Formula, Space group, Method, Result
C₁₀H₂₂MnN₄O₁₆P₄, P-1, r²SCAN+U+rVV10, electron mass (at 4° from c) 11 m_e
Bi₂CuUS₆, R3, r²SCAN+rVV10, electron mass (in the ab plane) 2.5 m_e; electron mass (along c) 2.3 m_e
Li2Pd3O4, Immm, DFT-r2SCAN, electron mass (along b) 0.83 m_e; electron mass (along a) 2.1 m_e; electron mass (along c) 6.2 m_e
Rb₂NpS₄, I4/mmm, r²SCAN+rVV10, electron mass (in the ab plane) 3.4 m_e